Ti-doped Ge (Fd-3m, 3.12 at.% substitutional Ti, 1.4×10²¹ cm⁻³) (periodic neutral impurities, r2SCAN lattice of the undoped host, spin-orbit coupling neglected, conduction band minimum taken at the L point) was studied in HSE06 on r2SCAN geometries (remark: not checked against measurements), where its band centre of the second-lowest Ti d impurity band in the conduction band above the VBM equals 3.12 eV, its E_min − E_VBM of the second-lowest Ti d level in the conduction band equals 3.06 eV, its top of the second-lowest Ti d sub-band lying in the conduction band relative to the valence band maximum equals 3.19 eV, its electron filling of the second-lowest Ti d-derived level in the conduction band equals 0.0 % and its Ti-projected weight of the second-lowest Ti d level within the conduction band equals 40 %.

Within HSE06 on r2SCAN geometries, Ti-doped rutile GeO₂ (P42/mnm) with 4.17% of the Ge sites substituted (1.5×10²¹ cm⁻³) (without spin-orbit coupling, periodic arrangement of neutral dopant atoms, undoped bulk r2SCAN cell dimensions) (remark: not checked against measurements) is found to have a band centre of the second-lowest Ti d impurity band in the conduction band above the VBM of 4.70 eV, an E_min − E_VBM of the second-lowest Ti d level in the conduction band of 4.59 eV, a top of the second-lowest Ti d sub-band lying in the conduction band relative to the valence band maximum of 4.82 eV, an electron filling of the second-lowest Ti d-derived level in the conduction band of 0.0 % and a Ti-projected weight of the second-lowest Ti d level within the conduction band of 84 %.